Calculated properties

[PBEsol+D3(BJ)] gallium selenide (GaSe), two-dimensional (2D) nanosheet, two layers, parallel, Se over Se: interlayer binding energy Eb of the two sheets = 0.316 J/m2
[PBE+D3(BJ)] ScGaS3, two-dimensional (2D) nanosheet, two layers, parallel, S over a deeper S: interlayer binding energy Eb of the two sheets = 0.330 J/m2